Simulation summary

At the RPBE//r2SCAN+rVV10 level, the etch reaction LiF(s) + pyridine(g) → LiF(py)(g) (py = pyridine) of solid LiF (space group Fm-3m) (remark: only r2SCAN+rVV10 has a lab check's verdict) shows a total reaction energy per atom removed of 1.51 eV.
According to rev-vdW-DF2//r2SCAN+rVV10, the reaction La* + 3 F* + TMEDA(g) → La vacancy + LaF3(TMEDA)(g) (TMEDA = tetramethylethylenediamine) at a top La atom (originally bonded to 9 F) on LaF3(0001) (1.33 nm² cell) (remark: not checked against measurements) has a total reaction energy per atom removed of 3.65 eV.
According to RPBE//r2SCAN+rVV10, the reaction Co* + 2 Cl* + PEt3(g) → Co vacancy + CoCl2(PEt3)(g) at a top Co atom (originally bonded to 5 Cl) on CoCl2(10-14) (1.49 nm² cell) (remark: not checked against measurements; another spin state is close in energy) has a total reaction energy per atom removed of -0.31 eV.
At the RPBE//r2SCAN+rVV10 level, the reaction Mg* + 2 Cl* + 2 N2H4(g) → Mg vacancy + MgCl2(N2H4)2(g) at a top Mg atom (originally bonded to 5 Cl) on MgCl2(10-14) surface (cell area 1.56 nm²) (remark: not checked against measurements) shows a total reaction energy per atom removed of 0.02 eV.
At the rev-vdW-DF2//r2SCAN+rVV10 level, the reaction Hf* + 4 F* + 3 HNMe2(g) → Hf vacancy + HfF(NMe2)3(g) + 3 HF(g) at a top Hf atom (originally bonded to 5 F and 1 O) on a-HfO2 with 6.7 F/nm² (cell area 1.19 nm²) (remark: r2SCAN+rVV10 missed its lab check on which materials etch; one patch of a glass that a learned potential made; the surface is metastable, as it has a lower form) shows a total reaction energy per atom removed of 6.71 eV.
At the rev-vdW-DF2//r2SCAN+rVV10 level, the reaction Al* + 3 F* + Hacnac(g) → Al vacancy + AlF2(acnac)(g) + HF(g) (acnac = 4-iminopent-2-en-2-olate) at a top Al atom (originally bonded to 5 F) on α-AlF3(01-12) at its fivefold site (1.92 nm² cell) (remark: r2SCAN+rVV10 missed its lab check on which materials etch) shows a total reaction energy per atom removed of 3.81 eV.
At the rev-vdW-DF2//r2SCAN+rVV10 level, the reaction Al* + 3 HCl(g) + CO(g) → Al vacancy holding 3 H + AlCl3(CO)(g) at a top Al atom (originally bonded to 3 O) on bare α-Al2O3(0001) (1.37 nm² cell) (remark: not checked against measurements) shows a total reaction energy per atom removed of -1.75 eV.
According to r2SCAN+rVV10, the etch reaction InF3(s) + 2 HBr(g) → InFBr2(g) + 2 HF(g) of bulk InF3 (space group R-3c) has a total reaction energy per atom removed of 1.95 eV.